Simulation summary

Compound, Space group, System, Functional, Result
FeLa2O4, No. 69, -, PBEsol+DMFT, largest lasting moment of a d shell in the paramagnet 3.672 μB; largest instantaneous moment of a d shell 3.725 μB
Zr4TiAl3, Fmmm, -, PBEsol+DMFT, largest lasting moment of a d shell in the paramagnet 0.609 μB; largest instantaneous moment of a d shell 1.716 μB; mass enhancement of the quasiparticles 1.218
MnB2 (manganese diboride), No. 191, -1.2% uniaxial strain along [0001], PBEsol+DMFT, largest lasting moment of a d shell in the paramagnet 1.494 μB; largest instantaneous moment of a d shell 2.291 μB
gamma-MoC, P-6m2, -0.75% biaxial strain in the (0001) plane, PBEsol+DMFT, largest lasting moment of a d shell in the paramagnet 0.020 μB; largest instantaneous moment of a d shell 1.702 μB; mass enhancement of the quasiparticles 1.059
Ni2GaS3, Cm, Cm order, PBEsol+DMFT, largest lasting moment of a d shell in the paramagnet 0.327 μB; largest instantaneous moment of a d shell 1.073 μB; mass enhancement of the quasiparticles 1.815
Pt2S6SeTeTi2, No. 1, -, PBEsol+DMFT, largest lasting moment of a d shell in the paramagnet 0.048 μB; largest instantaneous moment of a d shell 1.477 μB
GaMo4NiS8, No. 216, on the lattice of Cr4NiGaS8, PBEsol+DMFT, largest lasting moment of a d shell in the paramagnet 0.174 μB; largest instantaneous moment of a d shell 1.698 μB; mass enhancement of the quasiparticles 1.107
PdPtSi, No. 62, -, PBEsol+DMFT, largest lasting moment of a d shell in the paramagnet 0.010 μB; largest instantaneous moment of a d shell 0.730 μB; mass enhancement of the quasiparticles 1.011